DFT results

Task: estimate the HSE06 result for NbTi₂CrN₄ in Cm, monoclinic (↑↑↓) (remark: doubtful: it includes the strain energy of another functional's geometry).
Answer: magnetic energy difference ΔE vs. the FM-start calculation 2.370 meV per Cr atom

Task: estimate the GGA-PBEsol result for ZnN₆ in C2, monoclinic ((010) in-plane biaxial strain of +0.8%).
Answer: calculated lowest direct bandgap 3.378 eV

Q: What does HSE06+D3 give for C5FeO5 in C2/c?
A: The electron effective mass is 3.51 m_e.

Task: estimate the GGA-PBEsol result for RhW₂Ti₃ in I4/mmm, tetragonal (I4/mmm-type order, 56% pairs of dissimilar atoms).
Answer: calculated energy gap 0.00 eV

Task: estimate the r²SCAN result for CaMgAg3AuIn2 in Cm.
Answer: density of states within about 0.4 eV of the Fermi energy 0.306 states/eV per atom

Task: estimate the GGA-PBEsol result for Cd₃Cu₂Mn₃ in Immm, orthorhombic.
Answer: cell volume per atom 15.4 Å³ per atom

Q: What does HSE06+BSE give for CdSnSSe in P63mc?
A: The optical transition energy (median) is 3.733 eV.

Task: estimate the r²SCAN+rVV10 result for NbHfSe₃Te in P3m1, trigonal.
Answer: second-order elastic constant C33 41.08 GPa, second-order elastic constant C44 13.16 GPa and ν (Hill average) 0.212

Task: estimate the r²SCAN result for Mo₂WTaC₄ in P3m1, trigonal (P = 1.5 GPa).
Answer: volume change -0.423 %

Q: What does rev-vdW-DF2 give for MgCN2 in R-3m (-2% uniaxial strain along [0001])?
A: The directionally averaged hole effective mass (harmonic mean) is 1.181 m_e, the energy relative to the unstrained structure is 4.973 meV atom⁻¹ and the tension-positive uniaxial stress is -7.010 GPa.

Task: estimate the r²SCAN result for Ba2LaTaO6 in R-3 (-0.75% uniaxial strain along [1-100]).
Answer: calculated lowest direct bandgap 4.217 eV

Q: What does DD-RSH-CAM give for Sn₃SiO₈ in I-42m, tetragonal?
A: The calculated lowest direct bandgap is 4.535 eV.

Q: What does r²SCAN0 give for PS in P-3m1?
A: The calculated lowest direct bandgap is 1.146 eV.

Task: estimate the r²SCAN result for Ga₂AlIn₂P₄As in Cm, monoclinic (uniaxially strained by -2.4% along [100]) (remark: doubtful).
Answer: electron effective mass 0.14 m_e

Task: estimate the MACE-MPA-0 (machine-learned potential) result for In₁₁Ta₅ in P4mm, tetragonal.
Answer: ΔE_f 0.30 eV/atom

Q: What does r²SCAN give for MoSiO2 in P3m1 (at 2 GPa)?
A: The density of states within about 0.2 eV of the Fermi energy is 0.294 states/eV per atom and the average Fermi velocity is 5.978 10⁵ m/s.

Task: estimate the HSE06+BSE result for LiRb₂AsF₆ in Fm-3m, cubic.
Answer: binding energy of the first direct exciton 1.617 eV, first bright exciton energy E_X 4.651 eV and n(589 nm) with excitonic effects 1.706

Q: What does SevenNet-l3i5 (machine-learned potential) give for Zr6TiV3Ag2 in Pmm2?
A: The cell volume per atom is 19.2 Å³ per atom.

Task: estimate the r²SCAN result for Bi₂SrO₆ in P-31m, trigonal (uniaxially strained by +3% along [11-20]).
Answer: optical transition energy (median) 7.392 eV, energy relative to the unstrained structure 5.148 meV atom⁻¹ and tension-positive uniaxial stress 3.605 GPa

Task: estimate the PBEsol+DMFT result for MnZnCd2In3 in C2/m.
Answer: calculated energy gap 0.00 eV

Task: estimate the r²SCAN result for Cs2La2Bi2S in I4/mmm.
Answer: cell volume per atom 44.2 Å³ per atom

Q: What does r²SCAN+D4 give for AlLaP₂O₆ in R-3m, rhombohedral (P = 15 GPa)?
A: The directionally averaged hole effective mass (harmonic mean) is 2.763 m_e.

Q: What does r²SCAN give for CuSr₂PAs in Cmc2₁, orthorhombic?
A: The density of states within about 0.2 eV of the Fermi energy is 0.535 states/eV per atom, the G_Hill is 23.76 GPa, the Young's modulus E in the Hill approximation is 61.00 GPa, the ν (Hill average) is 0.284, the longitudinal sound velocity v_l (polycrystalline) is 4.265 km s⁻¹ and the polycrystalline transverse sound velocity is 2.344 km s⁻¹.

Task: estimate the GGA-PBEsol result for Ta₂SrBa₃O₉ in P-3m1, trigonal.
Answer: second-order elastic constant C33 102.1 GPa, second-order elastic constant C44 52.28 GPa, ν (Hill average) 0.283, longitudinal sound velocity v_l (polycrystalline) 4.827 km s⁻¹, polycrystalline transverse sound velocity 2.656 km s⁻¹ and θ_D^el 354.1 K

Q: What does LDA give for Mo₃Nb₅ in P4/mmm, tetragonal (remark: doubtful: the k-mesh, or the interpolation on it, may be too coarse)?
A: The density of states within about 0.2 eV of the Fermi energy is 0.750 states/eV per atom.

Q: What does GGA-PBEsol give for SnC₂N₄ in Pn-3m, cubic?
A: The cell volume per atom is 27.7 Å³ per atom.

Q: What does r²SCAN give for Cu₄Cd₃Rh in I4/mmm, tetragonal?
A: The density of states within about 0.2 eV of the Fermi energy is 0.350 states/eV per atom.

Task: estimate the r²SCAN+D3(BJ) result for C₁₀H₁₀Cl₂HgN₆O₂ in P-1, triclinic (P = 4.5 GPa).
Answer: directionally averaged hole effective mass (harmonic mean) 1.390 m_e

Q: What does r²SCAN0 give for C₄H₅N₃O₅ in P-1, triclinic?
A: The calculated lowest direct bandgap is 4.575 eV.

Q: What does r²SCAN+D3(BJ) give for C₄H₄N₆O₅ in P2₁/c, monoclinic?
A: The electron effective mass is 2.11 m_e.

Task: estimate the r²SCAN result for AuInRb₂H₆ in I4/mmm, tetragonal.
Answer: ΔE_f -0.08 eV/atom

Q: What does optPBE-vdW give for CdAgCr₄Se₈ in F-43m, cubic?
A: The cell volume per atom is 22.7 Å³ per atom.